vanadium selenide (VSe2), free-standing 2D crystal, +1% uniaxial strain along the shortest lattice vector, other dimensions fixed / PBE (remark: not the ground state) / electron work function 5.02 eV
CdCoAl4 intermetallic in #51 / MACE-MPA-0 (machine-learned potential) (remark: without LO-TO splitting) / ω_max(Γ) 375 cm⁻¹
lead cadmium selenide (PbCdSe2) in #8 / PET-OMAD-S (machine-learned potential) / formation energy from the elements -0.50 eV per atom
hafnium zirconium selenide (HfZrSe4), free-standing 2D crystal, uniaxially strained in-plane by +2.4%, normal to a shortest lattice vector, remaining dimensions unchanged / HSEsol / VBM depth below vacuum 6.09 eV
WReS2Se2 in P-6m2 / r2SCAN+D3(BJ) / cell volume per atom 19.5 Å3/atom
niobium molybdenum oxide (NbMoO5) in #38 / PBE / near-Fermi-level density of states (DOS, window half-width ≈ 0.2 eV) 0.257 states/eV per atom / spin polarisation in the vicinity of the Fermi level 25.50 %
GaAlNP in Pmc21 / r²SCAN (remark: doubtful: it includes the strain energy of another functional's geometry) / formation energy from the elements -0.69 eV per atom
hexagonal BaTiO3 in P63/mmc / PBEsol / calculated Eg 1.81 eV [experiment: BaTiO3 (perovskite, P4mm): band gap = 3.3 eV (approximate)]